Calculated properties

Si3GeO8 in C2, No. 5 by GGA-PBEsol (remark: doubtful: it includes the strain energy of another functional's geometry) => formation energy per atom -2.45 eV atom⁻¹
δ-WN in P-6m2, (11-20) surface, 7.1 Å film by GGA-PBEsol => DOS near EF (about ±0.2 eV) 0.625 states/eV per atom
AuCu, (110) film, about 10 Å thick, with Ti for the outermost Au by GGA-PBE => mean distance to the closest neighbouring atom 2.674 Å, shortest interatomic distance between a substituted site and the remainder of the film 2.696 Å
Cd3BeS2Se2 in Cmm2, Cu substituting for Be, 1 in 4 by GGA-PBEsol => calculated maximum gap around the Fermi energy 0.988 eV, calculated occupied-unoccupied gap 0.000 eV
Pt2SSe2Te in Cm, No. 8, (010) face, 3.8 Å film by r²SCAN => electron affinity 4.19 eV
B3 aluminium phosphide, (110) face, 11.6 Å film by r²SCAN => E_vac − E_VBM 6.02 eV
Li6CaCl8 in Fm-3m, No. 225, point defect Cd_Li, 1 in 12 by DFT-LDA => cell parameter a 10.29 Å, mean distance between the dopant and its 6 nearest neighbours 2.771 Å, volume change per atom 4.987 %
fluorite strontium difluoride in Fm-3m, No. 225, (110) face, 12.0 Å film by MS2 => E_vac − E_VBM 6.60 eV [lab value: SrF2 (Fm-3m): ionisation energy 10.96 eV (printed as work function, Fermi energy plus half the gap)]
SbBN2 in R3m, (11-20) surface, 4.3 Å film by PBE+D3 (remark: doubtful: it includes the strain energy of another functional's geometry) => surface energy σ -0.36 J/m²
TaNbP2 in P-6m2, No. 187, (11-20) face, 8.2 Å film by GGA-PBEsol => surface energy σ 2.72 J/m²
CsBSe3 in P21/c, (001) surface, 6.1 Å film by PBE+D3(BJ) => electron affinity 2.78 eV
ScInSi2O7 in C2, No. 5 by MACE-MPA-0 (machine-learned potential) => Hill-averaged shear modulus GH 64.73 GPa, Young's modulus E in the Hill approximation 169.8 GPa